TiV2C2 [Immm] was studied in PBEsol+DMFT, where its largest screened d-shell local moment in the paramagnetic phase equals 0.093 Bohr magnetons, its largest unscreened (instantaneous) d-shell local moment equals 1.752 Bohr magnetons and its mass enhancement m*/m equals 1.179.
Mn<sub>4</sub>Fe<sub>4</sub>Co [I4/mmm, #139] was studied in PBEsol+DMFT, where its largest screened d-shell local moment in the paramagnetic phase equals 1.618 Bohr magnetons and its largest unscreened (instantaneous) d-shell local moment equals 2.514 Bohr magnetons.
Within PBEsol+DMFT, TiMn<sub>2</sub>Ga [Fm-3m, #225] is found to have a largest screened d-shell local moment in the paramagnetic phase of 2.061 Bohr magnetons and a largest unscreened (instantaneous) d-shell local moment of 2.758 Bohr magnetons.
Within PBEsol+DMFT, SnNi<sub>2</sub>SeS<sub>2</sub> [C2/m, #12] is found to have a largest screened d-shell local moment in the paramagnetic phase of 0.474 Bohr magnetons, a largest unscreened (instantaneous) d-shell local moment of 1.129 Bohr magnetons and a mass enhancement m*/m of 1.502.
ZnMnF6 [P312] was studied in PBEsol+DMFT, where its largest screened d-shell local moment in the paramagnetic phase equals 2.986 Bohr magnetons and its largest unscreened (instantaneous) d-shell local moment equals 3.132 Bohr magnetons.
Within PBEsol+DMFT, MnPt<sub>6</sub>In [P4/mmm, #123] (applied [110]–[001] shear of +5.4%) is found to have a largest screened d-shell local moment in the paramagnetic phase of 3.932 Bohr magnetons and a largest unscreened (instantaneous) d-shell local moment of 4.039 Bohr magnetons.
Within PBEsol+DMFT, Fe<sub>2</sub>InO [I4<sub>1</sub>/amd, #141] (remark: not the ground state) is found to have a largest screened d-shell local moment in the paramagnetic phase of 2.231 Bohr magnetons and a largest unscreened (instantaneous) d-shell local moment of 2.561 Bohr magnetons.
Fe<sub>6</sub>Co<sub>2</sub>MnNi [P4mm, #99] (P4mm configuration, 0% heteroatomic pairs) was studied in PBEsol+DMFT, where its largest screened d-shell local moment in the paramagnetic phase equals 2.258 Bohr magnetons and its largest unscreened (instantaneous) d-shell local moment equals 2.586 Bohr magnetons.
Within PBEsol+DMFT, TaRh<sub>2</sub>Al<sub>5</sub> [I4/mmm, #139] is found to have a largest screened d-shell local moment in the paramagnetic phase of 0.018 Bohr magnetons, a largest unscreened (instantaneous) d-shell local moment of 1.099 Bohr magnetons and a mass enhancement m*/m of 1.045.
rutile niobium dioxide was studied in PBEsol+DMFT, where its largest screened d-shell local moment in the paramagnetic phase equals 0.151 Bohr magnetons, its largest unscreened (instantaneous) d-shell local moment equals 1.437 Bohr magnetons and its mass enhancement m*/m equals 1.176.
Within PBEsol+DMFT, SrCu<sub>3</sub>Ge<sub>4</sub>O<sub>12</sub> [Im-3, #204] is found to have a largest screened d-shell local moment in the paramagnetic phase of 0.865 Bohr magnetons and a largest unscreened (instantaneous) d-shell local moment of 0.942 Bohr magnetons.
Within PBEsol+DMFT, C<sub>4</sub>H<sub>14</sub>F<sub>2</sub>CoN<sub>2</sub>O<sub>6</sub> [P2<sub>1</sub>/c, #14] is found to have a largest screened d-shell local moment in the paramagnetic phase of 2.898 Bohr magnetons and a largest unscreened (instantaneous) d-shell local moment of 2.915 Bohr magnetons.
V2ZrS4Te2 [P-3m1] was studied in PBEsol+DMFT, where its largest screened d-shell local moment in the paramagnetic phase equals 1.168 Bohr magnetons, its largest unscreened (instantaneous) d-shell local moment equals 2.112 Bohr magnetons and its mass enhancement m*/m equals 2.201.
rhombohedral BiFeO3 [R3c] (+2% biaxial strain in the (11-20) plane, other dimensions held) was studied in PBEsol+DMFT, where its largest screened d-shell local moment in the paramagnetic phase equals 4.700 Bohr magnetons and its largest unscreened (instantaneous) d-shell local moment equals 4.726 Bohr magnetons.
Within PBEsol+DMFT, PdHF6 [C2/m] is found to have a largest screened d-shell local moment in the paramagnetic phase of 0.584 Bohr magnetons and a largest unscreened (instantaneous) d-shell local moment of 1.328 Bohr magnetons.
Within PBEsol+DMFT, Ni<sub>3</sub>Ag<sub>2</sub>In [C2, #5] is found to have a largest screened d-shell local moment in the paramagnetic phase of 0.275 Bohr magnetons, a largest unscreened (instantaneous) d-shell local moment of 0.994 Bohr magnetons and a mass enhancement m*/m of 1.978.
Within PBEsol+DMFT, CrSbBi [C2/m, #12] is found to have a largest screened d-shell local moment in the paramagnetic phase of 0.485 Bohr magnetons, a largest unscreened (instantaneous) d-shell local moment of 2.110 Bohr magnetons and a mass enhancement m*/m of 1.362.
Within PBEsol+DMFT, TiTa<sub>2</sub>Mo [F-43m, #216] is found to have a largest screened d-shell local moment in the paramagnetic phase of 0.204 Bohr magnetons, a largest unscreened (instantaneous) d-shell local moment of 1.775 Bohr magnetons and a mass enhancement m*/m of 1.088.
Fe5Pt4Pd [Pmmm] (at 12 GPa) was studied in PBEsol+DMFT, where its largest screened d-shell local moment in the paramagnetic phase equals 2.484 Bohr magnetons and its largest unscreened (instantaneous) d-shell local moment equals 2.744 Bohr magnetons.
Within PBEsol+DMFT, FeIr<sub>2</sub> [Fmmm, #69] is found to have a largest screened d-shell local moment in the paramagnetic phase of 1.181 Bohr magnetons, a largest unscreened (instantaneous) d-shell local moment of 2.131 Bohr magnetons and a mass enhancement m*/m of 1.951.
Within PBEsol+DMFT, VSnTiS6 [Cm] is found to have a largest screened d-shell local moment in the paramagnetic phase of 0.787 Bohr magnetons, a largest unscreened (instantaneous) d-shell local moment of 1.872 Bohr magnetons and a mass enhancement m*/m of 1.582.
Within PBEsol+DMFT, NbCo<sub>3</sub> [R-3m, #166] is found to have a largest screened d-shell local moment in the paramagnetic phase of 0.265 Bohr magnetons, a largest unscreened (instantaneous) d-shell local moment of 1.735 Bohr magnetons and a mass enhancement m*/m of 1.534.
Within PBEsol+DMFT, NbW2Ge2Si4 [Fmm2] (-2.25% uniaxial strain along [010]) is found to have a largest screened d-shell local moment in the paramagnetic phase of 0.055 Bohr magnetons, a largest unscreened (instantaneous) d-shell local moment of 1.698 Bohr magnetons and a mass enhancement m*/m of 1.031.
Within PBEsol+DMFT, PdPtBi<sub>2</sub>O<sub>8</sub> [P2/m, #10] is found to have a largest screened d-shell local moment in the paramagnetic phase of 0.223 Bohr magnetons, a largest unscreened (instantaneous) d-shell local moment of 1.146 Bohr magnetons and a mass enhancement m*/m of 1.121.